First-principles data

orthorhombic DyTi2InGa3 in Fmm2 was studied in PBEsol, where its density of states within about 0.4 eV of the Fermi level equals 1.468 states/eV per atom, its spin polarisation near the Fermi level equals -42.51 %, its largest spin moment on one atom equals 4.713 μB and its energy of mixing from DyTi2Ga4 and DyTi2In4 in the I4/mmm structure equals 23.41 meV/atom. Neutral antisite Hf on the Zr sublattice (site 1 of 4) in monoclinic Hf3Zr4TiN8 in Cm (supercell size: 48 atoms) was studied in BEEF-vdW, where its density of states within about 0.4 eV of the Fermi level equals 0.346 states/eV per atom. Within r2SCAN+D3(BJ)-ATM, orthorhombic Zr5TiGa2C2 in Amm2 is found to have a density of states within about 0.4 eV of the Fermi level of 0.648 states/eV per atom and an energy of mixing from Ti3GaC and Zr3GaC in the Cmcm structure of 23.63 meV/atom. Within r2SCAN, a neutral Si vacancy in V4C2Si in Cmcm (42-atom cell) is found to have a density of states within about 0.4 eV of the Fermi level of 0.587 states/eV per atom.